Calculated properties

Tl3In5Se8 (P422) by HSE → calculated Eg 0.8 eV
Mo2Fe21C6 (Fm-3m) by r²SCAN → rigidity modulus 108 GPa, modulus of elasticity 284 GPa
ZnSnBi2 (I-42d), (110) slab by r2SCAN+rVV10 → E_surf 0.5 J/m2
NaCa2OsO6 (P21) by r²SCAN → crystal density 5.11 g/cm³, energy relative to competing phases 10 meV atom⁻¹, atomization energy per atom 5.21 eV atom⁻¹, DOS(EF) 0.38 per eV per atom
gamma-MgAgSb, (100) slab by r²SCAN → work function 4.1 eV
Cu(NH3)Cl (I213) by r²SCAN → enthalpy of formation -0.5 eV atom⁻¹
Rh6Zn5Ga (Cmmm) by GGA-PBEsol → minimum eigenvalue of the electron-phonon resistivity tensor ρe-ph at 300 K 4.07 micro-ohm cm, resistivity anisotropy ρ_max/ρ_min 1.05, resistivity due to phonon scattering at 77 K, calculated with Ziman's formula 0.71 micro-ohm cm, phonon-limited temperature coefficient of resistivity α (300 K) 0.357 % per K, electron mean free time in the Drude model at 300 K 26.9 fs, Drude plasma frequency ωp from PBEsol 6.57 eV
CuCd2AlS4 (I-4) by DD-RSH-CAM with spin-orbit coupling → calculated DD-RSH-CAM direct–fundamental gap difference Eg,dir − Eg 0.00 eV
La2MgFeO6 (C2/m) by r²SCAN → calculated Eg (direct) 1.05 eV
Cd2Ge2AsP3 (C2), (210) slab by r²SCAN → E_surf 0.7 J/m2
SrCoGa4 (Pmma), (001) slab, no spin by r²SCAN → work function 2.7 eV
Sc2SnO5 (Cmc21) by r²SCAN → enthalpy of formation -3.1 eV atom⁻¹
Ba3SiO5 (I4/mcm) by DD-r2SCANH with spin-orbit coupling → calculated Eg 6.2 eV
CuSe3Br (Pmna) by r2SCAN+rVV10 → rigidity modulus 14 GPa, modulus of elasticity 35 GPa
PrMo2Si2C (P4/mmm) by r2SCAN+rVV10 → compression modulus 182 GPa
TiRhZn (P-3m1) by phonons alone in r2SCAN, at 300 K → conduction-electron mean free path at 300 K calculated with r2SCAN plus any correction for spin-orbit interaction 5.1 nm, resistivity due to electron-phonon scattering at 300 K 42.90 micro-ohm cm
half-Heusler TaRuSb by HSE → calculated Eg (direct) 2.59 eV
CsZnAuSe2 (Cmme), temperature: 900, bands: hse06, doping: 19 by Boltzmann transport with scattering in proportion to the density of states (r2SCAN's bands fitted to HSE06's, with spin-orbit coupling) → Seebeck coefficient at 900 K and an electron concentration of 10¹⁹ cm⁻³ (scattering rate proportional to the DOS) -358 uV/K, Seebeck coefficient α at nh = 10¹⁹ cm⁻³ and T = 900 K with relaxation time τ ∝ 1/DOS 429 uV/K
Mn5O8 (C2/m) by r2SCAN+U with independent particles and r2SCAN+U's gap, where absorption reaches 1 per μm → optical absorption edge taken at α = 1 μm⁻¹ 1.59 eV
SbSiTe3 (R-3) by rev-vdW-DF2 → enthalpy of formation -0.1 eV atom⁻¹
NaMn3(CO3)4 (C2) by r2SCAN+U → volume 11 A^3/atom
Sc2Rh3Ge5 (C2/c), (001) slab by GGA-PBEsol → E_surf 1.0 J/m2
Li4CoF7 (P1) by r2SCAN+U (remark: the magnetic order is undecided) → highest magnetic moment on any atom 3.12 μ_B, saturation magnetic polarisation Js 0.00 T, energy by which FM order is favored over the best competing order 0.0 meV per magnetic atom
Na7Cd5 (C2/m) by r2SCAN+rVV10 → rigidity modulus 8 GPa, modulus of elasticity 20 GPa
Pt5Cu2Sn (P4/mmm) by r²SCAN → calculated Eg 0.0 eV
MgCdSn2As4 (I-4) by r²SCAN → lattice thermal conductivity along the most conductive direction at 300 K (BTE, r2SCAN) 8.49 W/(m·K)
InSbS3 (Pnma) by G0W0 from r2SCAN → onset energy of fast electron-initiated impact ionization (G0W0) 5.62 eV, calculated G₀W₀ QP energy gap taken as input to the ionization rates 2.18 eV, G0W0 onset of fast hole-initiated impact ionisation 4.0 eV, G_0W_0 lifetime τe at E − E_CBM = 15 eV 0.55 fs
Be4TeO7 (F-43m) by r²SCAN → crystal density 4.20 g/cm³, energy relative to competing phases -62 meV atom⁻¹, atomization energy per atom 5.47 eV atom⁻¹ [observed: density = 4.2 g/cm³ (cubic, powder, measured density)]
Ba2Pd12As7 (P-3) by r²SCAN → crystal density 9.11 g/cm³, energy relative to competing phases 35 meV atom⁻¹, atomization energy per atom 4.09 eV atom⁻¹, DOS(EF) 0.58 per eV per atom
Mn2Pd4AlSn (R-3m) by r2SCAN, for the best-conducting or the mean polarisation (remark: above a zero of ε1 at 2.46 eV that is too damped to count) → lowest plasmon energy (best-conducting or mean polarization) 13.43 eV
Mg4ZnS5 (R3m) by r²SCAN → total magnetic moment per atom 0.0 μB/atom
La4Co2Sn5 (C2/m), (10-1) surface by r²SCAN → E_surf 0.8 J/m2